Computed values

MgCdIn (Imm2)
functional: DFT (r2SCAN)
total magnetic moment per atom: 0.00 μ_B/atom

Sc2TcZn (Fm-3m)
functional: DFT (r2SCAN)
total magnetic moment per atom: 0.00 μ_B/atom

hexagonal Nb2Sb3S4Cl (P-6m2, hexagonal)
functional: vdW-DF-cx
total magnetic moment per atom: 0.00 μ_B/atom

orthorhombic BeMoLiB3 (Pmm2, orthorhombic)
functional: DFT (r2SCAN)
total magnetic moment per atom: 0.00 μ_B/atom

monoclinic AsP7 (Cm, monoclinic)
functional: rev-vdW-DF2
total magnetic moment per atom: 0.00 μ_B/atom

orthorhombic Ag3Sb (Pmm2, orthorhombic)
functional: DFT (r2SCAN)
total magnetic moment per atom: 0.00 μ_B/atom

Tl2Bi2SnO6 (P-3)
functional: r2SCAN+rVV10
total magnetic moment per atom: 0.00 μ_B/atom

BaCeO3 (Pm-3m)
functional: r2SCAN+rVV10
total magnetic moment per atom: 0.00 μ_B/atom

CdIn (P4/mmm)
functional: DFT (r2SCAN)
total magnetic moment per atom: 0.00 μ_B/atom

InNb6Te8 (P-3)
functional: r2SCAN+rVV10
total magnetic moment per atom: 0.00 μ_B/atom

orthorhombic MgNaAs (Pnma, orthorhombic)
functional: hybrid DFT (HSE06)
total magnetic moment per atom: 0.00 μ_B/atom

monoclinic GaCdCuS3 (Cm, monoclinic)
functional: DFT (r2SCAN)
total magnetic moment per atom: 0.00 μ_B/atom

monoclinic TlGeI2Cl (Cm, monoclinic)
functional: r2SCAN+rVV10
total magnetic moment per atom: 0.00 μ_B/atom

NaTl3Se4 (I422)
functional: r2SCAN+rVV10
total magnetic moment per atom: 0.00 μ_B/atom

tetragonal PdLi3Si2 (I41/amd, tetragonal)
functional: DFT (r2SCAN)
total magnetic moment per atom: 0.00 μ_B/atom

ScTaO3F2 (Pba2)
functional: PBE0
total magnetic moment per atom: 0.00 μ_B/atom

rhombohedral OsV3Hf2 (R-3m, rhombohedral)
functional: DFT (r2SCAN)
total magnetic moment per atom: 0.00 μ_B/atom

orthorhombic OsVLu (Imma, orthorhombic)
functional: DFT (r2SCAN)
total magnetic moment per atom: 0.00 μ_B/atom

RbNaTa2O6 (Pmm2)
functional: DFT (PBEsol)
total magnetic moment per atom: 0.00 μ_B/atom

monoclinic Rb3H3O (Pm, monoclinic)
functional: r2SCAN+rVV10
total magnetic moment per atom: 0.00 μ_B/atom

rhombohedral BiAs (R3m, rhombohedral)
functional: vdW-DF3-opt2
total magnetic moment per atom: 0.00 μ_B/atom

tetragonal ReOsO6 (P4/mmm, tetragonal)
functional: DFT (PBEsol)
total magnetic moment per atom: 0.00 μ_B/atom

tetragonal In3Y5 (I4/mcm, tetragonal)
functional: DFT (r2SCAN)
total magnetic moment per atom: 0.14 μ_B/atom

orthorhombic ReNbB2 (Amm2, orthorhombic)
functional: DFT (r2SCAN)
total magnetic moment per atom: 0.00 μ_B/atom